Q: What does r2SCAN + harmonic transition-state theory give for near-interface trivalent silicon (two N back bonds, one O back bond), Si₄O₅N₂ on Si(001) (1.9 Å into the amorphous Si4O5N2 from interface 1, total charge 0, reaction: Si-H + HCl → Si-Cl + H2) (remark: one path at one site in one model; only H's modes are counted; no tunnelling; not checked against measurements)?
A: The forward kinetic isotope effect, kH/kD, at 125 °C is 2.0, the forward kinetic isotope effect, kH/kD, at 400 °C is 1.7, the kr,H/kr,D at 125 °C is 1.4 and the kr,H/kr,D at 400 °C is 1.6.

Task: estimate the HSE06 on r2SCAN geometries result for a Ga atom (bonded to 4 O at 1.84 to 1.87 Å) (the higher in coupling of 2 such) in amorphous Ga-Zn oxide (Ga:Zn = 5:1) (defect-free, quenched sample 2) (remark: such values missed their lab check; a learned potential made the glass).
Answer: C_Q(⁷¹Ga) 14.0 MHz

Q: What does r2SCAN+rVV10 give for SiMe2Cl2 adsorbed on amorphous HfO2 with 6.7 OH per nm² (coverage 0.84 per nm², reacted: split into SiC2H6Cl (on O) and Cl (on Hf), 1 Si-Cl bond opened) (remark: not checked against measurements; one small patch, and a learned potential made the glass; other products may be lower)?
A: The reactive chemisorption energy, gas-phase reference (negative = exothermic) is -1.83 eV.

Task: estimate the RPBE on rescaled PBEsol geometries result for the open step along [11-2] on the (111) surface of Rh in Fm-3m (unreconstructed, one layer high, from the vicinal (132) surface with terraces 5.3 Å wide) (remark: such dipoles came out smaller than the few measured ones).
Answer: step dipole moment per repeat unit (positive when it reduces the work function) 0.320 D

Task: estimate the PBE0-D3(BJ) result for the gas-phase reaction ZnEt2 → ZnHEt + C2H4.
Answer: absolute wavenumber of the transition state's imaginary normal mode 773 cm⁻¹, C···H separation in the TS structure for the bond undergoing scission 1.673 angstrom, Zn···C separation in the TS structure for the bond undergoing scission 2.101 angstrom and Zn···H separation in the TS structure for the nascent bond 1.663 angstrom

Task: estimate the HSE06 (partly with r2SCAN force constants) + T-matrix and Boltzmann transport result for a vacancy on O's site in α-Ga2O3 in R-3c (charge +2, no free-carrier scattering, averaged over directions) (remark: the same calculation in r2SCAN missed its lab check on dopants that give free carriers; the defect's scattering is probably a little low; the change in the bonds probably reaches beyond the atoms calculated; a lower structure may have been missed; this charge state may not be the stable one).
Answer: number density of defects degrading the 300 K lattice thermal conductivity by 10% 6.3e+19 per cm³ and number density of defects degrading the 300 K lattice thermal conductivity by 50% 9.2e+20 per cm³

Q: What does r2SCAN+rVV10 give for the reaction Si-H* + SiMe3(NMe2) → Si-SiMe3* + HNMe2 (SiMe3(NMe2) = (dimethylamino)trimethylsilane) on H-terminated Si(110) (one H per top-layer Si atom) (1.25 nm² cell) (remark: this method missed its lab check on barriers; a higher saddle may lie on the way; the saddle covers only part of the step)?
A: The Ea from the adsorbed state is 1.63 eV and the energy of the transition state with respect to the separated reactants is 1.21 eV.

Task: estimate the r2SCAN on r2SCAN+rVV10 geometries result for a surface Si atom (bonded to 2 Si and Ge; 0.9 Å below the surface's top heavy atom) of bare Si0.5Ge0.5(100), with buckled dimers (p(2×2)) (remark: one random arrangement of the alloy; less sure, as electrons probably drifted into a level that the hole pulls down).
Answer: final-state partial charge on Si from Bader analysis, including the charge of the core hole -0.97 e

Q: What does r2SCAN+rVV10 give for O2 adsorbed on a free monolayer of MoS2 (coverage 0.72 per nm², intact)?
A: The minimum non-bonding separation of adsorbate O from surface S is 3.50 angstrom and the largest Δd(O-O) on adsorption is 0.001 angstrom.

Q: What does r2SCAN give for the Mn_La defect in A-type lanthanum(III) oxide (net spin 2 μB at charge +4 and 1 μB at charge +3) (remark: the spin is unsure; may be a broken-symmetry spin state; one charge would lose its carrier to a band; the host also self-traps holes; such energies were too low in their lab check)?
A: The vertical photoionization energy for hole emission from charge state +4 is 0.39 eV.

Task: estimate the r2SCAN result for an O atom (bonded to 2 In and 1 Ga at 1.83 to 2.30 Å) in amorphous In-Ga-Zn-O (In:Ga:Zn = 10:1:1) (defect-free, quenched sample 3) (remark: such values missed their lab check; a learned potential made the glass).
Answer: C_Q (e²qQ/h) of ¹⁷O 4.52 MHz and electric-field-gradient (EFG) asymmetry η 0.44

Q: What does r2SCAN+rVV10 give for a Pca2_1 ZrO₂ (001) slab in vacuum (6 cation layers) (polar axis c, with 2 HCl taken up on each face per 27 Å² cell, faces named by its polarization as cut) (remark: not checked against measurements; the film left that phase as it relaxed, and what it became depends on the search)?
A: The separation of cation layers 1 and 2 (layer 1 at the face with positive polarization charge) is 2.331 angstrom, the separation of cation layers 2 and 3 (layer 1 at the face with positive polarization charge) is 2.715 angstrom, the separation of cation layers 3 and 4 (layer 1 at the face with positive polarization charge) is 2.357 angstrom, the separation of cation layers 4 and 5 (layer 1 at the face with positive polarization charge) is 2.715 angstrom and the separation of cation layers 5 and 6 (layer 1 at the face with positive polarization charge) is 2.331 angstrom.

Q: What does HSE06 on r2SCAN geometries give for an O atom (bonded to 1 In, 1 Ga and 2 Zn; 2.84 Å from the defect) at an O vacancy holding one H (charge +1; as H on metal; the missing O was bonded to 1 In, 2 Ga and 1 Zn; nearest metals Ga at 1.8 Å, Zn at 2.0 Å, Ga at 2.3 Å, In at 2.6 Å and In at 3.3 Å) in amorphous In-Ga-Zn oxide (In:Ga:Zn = 2:1:3) (remark: such values missed their lab check; a learned potential made the glass)?
A: The C_Q (e²qQ/h) of ¹⁷O is -2.48 MHz.

Task: estimate the r2SCAN+rVV10//rev-vdW-DF2 result for PO* dissociation to O* and P* on the Ir(211) surface (remark: not checked against measurements).
Answer: reaction energy with each species adsorbed separately -0.39 eV

Task: estimate the rev-vdW-DF2 on r2SCAN+rVV10 geometries result for one Kr atom in amorphous Si4O5N2 (at one cell's bottleneck, in a ring of 6 Si, 1 N and 5 O atoms, centred 1.96 Å from the nearest atom of the undisturbed glass, closest contact Kr to O 2.61 Å) (remark: not checked against measurements; a learned potential made the glass).
Answer: activation energy for permeation, from the gas phase to the top of the easiest path through the glass 2.95 eV and overall diffusion barrier along the optimal minimum-energy path (MEP) through the glass, referenced to the lowest-energy site 3.17 eV

Q: What does B2GP-PLYP-D3(BJ)//ωB97X-D3(BJ) give for the gas-phase dissociative electron attachment e⁻ + SiClI3 → SiI3 + Cl⁻ (remark: not checked against measurements)?
A: The thermodynamic threshold (T = 0 K) is 0.70 eV.